{"formula": "cubic C", "sg": "Fd-3m", "case": "Sn on C's site at the Lomer edge dislocation, Burgers vector 1/2⟨110⟩, line along ⟨110⟩, glide plane (001), core structure: 5/7 ring, one defect per 10.1 Å of line", "xc": "r²SCAN", "remark": "this method missed its lab check in Si; the crystal between the cell's cores is strongly sheared", "segregation energy to the dislocation for charge state 0, sign chosen so that positive means attraction [eV]": 8.83}
{"formula": "cleavage of the Sn–O bond by H3PO4 in water for the Sn(OH)F2-OSn(OH)3 cluster model of SnO2", "case": "microsolvated by 3 extra waters, 1 mol/L etchant, metal binds the entering ligand first", "xc": "PBE0-D3(BJ)/SMD//B3LYP-D4", "remark": "this method missed its lab check; rough, as its top isn't a saddle; the metal has fewer neighbors than in many solids, so may react far more easily than its film; the metal may hold too few waters; ωB97M-V's barriers on metals are below measured ones; forms with a further bridge, which can be much lower, were left out", "ΔG‡ at 25 °C (maximum rise in G from the reactants or any prior minimum) [kJ mol⁻¹]": 45.4, "common logarithm of the transition-state theory (TST) rate per bond per second in 1 molar etchant at 25 °C": 4.8}
{"formula": "the gas-phase dissociation NbCl4(NHtBu)⁻ → NbCl3(NHtBu) + Cl⁻", "xc": "ωB97M-V//ωB97X-D3(BJ)", "remark": "not checked against measurements", "energy of dissociation at 0 K [eV]": 2.22}
{"formula": "HfO2 (amorphous, 6.7 surface OH per nm²)", "case": "N atom (in a molecule with no bond to the surface; bonded to H and 2 Si; accepting an H bond from O, donating an H bond to O) of intact adsorbed SiMe3(NHSiMe3), adsorbate coverage of 0.84 per nm²", "xc": "r2SCAN ΔSCF on r2SCAN+rVV10 geometries", "remark": "its lab check passed, but had no case like this; one small patch, and a learned potential made the glass", "N 1s BE (vs. E_vac of the adsorbate-free surface, one-point calibration to experiment) [eV]": 402.59}
{"formula": "cuprite Cu2O", "case": "complex formed by a Zn-for-Cu substitution and interstitial H, most favourable atomic arrangement for each defect charge", "xc": "HSE06", "remark": "the supercell may bias an open shell's anisotropy; not checked against measurements", "lower bound over defect orientations of the formation energy change per unit tensile biaxial strain in the (001) plane, charge -1, Fermi level at VBM [meV/%]": -38, "largest (most positive) strain derivative of the formation energy among defect orientations, (001) biaxial tension, charge state -1, Fermi level at the valence band maximum [meV/%]": 27, "strain derivative of the defect formation energy for uniaxial stress along [110] (tensile strain positive), charge state -1, E_F at the VBM, minimum over defect orientations [meV/%]": -33, "upper limit over orientations of the formation energy vs. tensile strain slope, uniaxial stress along [110], charge -1, Fermi energy at the valence band edge [meV/%]": 31}
{"formula": "a-InGaO (In:Ga = 2:1)", "case": "O atom (neighbours Ga at 1.89 Å (which has 4 O), Ga at 1.93 Å (4 O), In at 2.17 Å (5 O), In at 2.56 Å (5 O); 1.69 Å from the defect) at an O vacancy (charge +2; the missing O was bonded to 3 In and 1 Ga; nearest metals In at 2.1 Å, Ga at 2.1 Å, In at 2.4 Å, In at 2.7 Å and Ga at 3.1 Å), spectral broadening 1 eV, measured ZnO peak used as the energy calibration standard", "xc": "r2SCAN with a full core hole", "remark": "such values missed their lab check; a learned potential made the glass", "E_onset (O K-edge, σ = 0.25 Mb) [eV]": 532.57, "O K-edge XAS intensity-weighted average energy (IWAE, 528–548 eV) [eV]": 538.59, "location of the 1st of 3 maxima in the O K-edge absorption cross-section [eV]": 534.6, "position of the 2nd of 3 oxygen K-edge absorption peaks [eV]": 536.8, "E_peak (O K-edge absorption, peak 3 of 3) [eV]": 546.2}
{"formula": "In-Ga-Zn oxide (amorphous, 2:3:1 metal atomic ratio)", "case": "O atom (neighbours Ga at 1.86 Å (which has 4 O), In at 2.04 Å (5 O), In at 2.31 Å (5 O); 1.98 Å from the defect) at an O vacancy (charge +2; the missing O was bonded to 1 In and 2 Ga; nearest metals Ga at 2.2 Å, In at 2.2 Å, Ga at 2.8 Å, Zn at 3.0 Å and In at 3.1 Å), spectral broadening 1 eV, measured ZnO peak used as the energy calibration standard", "xc": "r2SCAN with a full core hole", "remark": "such values missed their lab check; a learned potential made the glass", "O K-edge XANES peak energy (peak 5 of 5) [eV]": 544.8}
{"formula": "tetragonal MgZnSe2", "sg": "P-4m2", "case": "interstitial Cr, ordered alloy", "xc": "r2SCAN+rVV10", "nearest-neighbour Cr–Se distance, charge state +3 [Å]": 2.66, "nearest-neighbour Cr–Se distance, charge state +2 [Å]": 2.66, "nearest-neighbour Cr–Zn distance, charge state 0 [Å]": 2.43}